Calculated properties

ordered Ta0.5Nb1.5O5 (P1)
functional: HSE
lattice parameter a: 3.822 Å
unit cell dimension b: 6.710 Å
length of lattice vector c: 7.894 Å

Ca4PtAu, (101) thin film, t_film ≈ 12 Å, surface ∥ parent {111}_cubic, outermost Ca → Y
functional: HLE17
work function φ: 2.85 eV

CoCu6 (R-3m)
functional: r²SCAN
lattice parameter a: 2.514 Å
length of lattice vector c: 43.65 Å
mass density: 9.181 g/cm³
mean nearest-neighbour distance: 2.514 Å
minimum distance between any two atoms: 2.514 Å

BaCu2S2 (Pnma), (001) surface, 10.2 Å film
functional: r²SCAN
E_vac − E_VBM: 2.69 eV